Calculated properties

Q: What does GFN1-xTB (tight binding) give for AuCu5I6 (P3m1) (-2% biaxial strain in the (11-20) plane)?
A: The strain energy is 5.574 meV atom⁻¹ and the average of the two in-plane principal stresses (tension taken as positive) is -1.443 GPa.

Q: What does SCAN give for In3P2As (P3m1, no. 156) (+1.5% (0001) biaxial strain, out-of-plane dimension fixed)?
A: The strain energy is 5.248 meV atom⁻¹ and the average of the two in-plane principal stresses (tension taken as positive) is 2.432 GPa.

Task: estimate the RPBE result for half-Heusler HfNiSi (+0.75% strain applied along the [001] axis).
Answer: strain energy 0.600 meV atom⁻¹ and uniaxial stress (tension positive) 1.525 GPa

Task: estimate the WC result for BiSbAs2O10 (P-1, no. 2) (+2% (100) biaxial strain, out-of-plane dimension fixed).
Answer: strain energy 4.787 meV atom⁻¹ and average of the two in-plane principal stresses (tension taken as positive) 2.578 GPa

Q: What does CHGNet 0.3.0 (machine-learned potential) give for iron digermanide (Fmmm, no. 69) ((110) in-plane biaxial strain of -1%)?
A: The strain energy is 0.949 meV atom⁻¹ and the average of the two in-plane principal stresses (tension taken as positive) is -1.061 GPa.

Q: What does rigid-ion Morse (force field) give for Mg6ZnO7 (R-3m, no. 166) (-0.8% strain applied along the [0001] axis)?
A: The strain energy is 0.506 meV atom⁻¹ and the uniaxial stress (tension positive) is -2.128 GPa.

Task: estimate the r2SCAN result for wurtzite indium(III) phosphide (uniaxially strained by +2% along [0001], zero transverse strain).
Answer: strain energy 4.243 meV atom⁻¹ and uniaxial stress (tension positive) 2.606 GPa

Task: estimate the PBEsol result for Si2CGe (P3m1, no. 156) (+3% (0001) biaxial strain, out-of-plane dimension fixed) (remark: doubtful).
Answer: strain energy 19.42 meV atom⁻¹

Task: estimate the MACE-MPA-0 (machine-learned potential) result for InGa4AlN6 (Cm, no. 8) (uniaxially strained by +2% along [100], zero transverse strain).
Answer: strain energy 4.357 meV atom⁻¹ and uniaxial stress (tension positive) 5.681 GPa

Q: What does PET-MAD-S 1.6 (machine-learned potential) give for a sheet of Bi3AsSe6 (+4.8% uniaxial strain along a shortest lattice vector, other dimensions held)?
A: The strain energy is 11.53 meV atom⁻¹ and the uniaxial membrane stress (negative in compression) is 2.611 N/m.

Q: What does GFN1-xTB (tight binding) give for InAlPAs (P3m1) (+4.5% uniaxial strain along [11-20], other dimensions held)?
A: The strain energy is 12.59 meV atom⁻¹ and the uniaxial stress (tension positive) is 3.745 GPa.

Task: estimate the PET-MAD-S 1.6 (machine-learned potential) result for InLiO (P4/mmm, no. 123) ((110) in-plane biaxial strain of -1.6%).
Answer: strain energy 5.729 meV atom⁻¹ and average of the two in-plane principal stresses (tension taken as positive) -1.502 GPa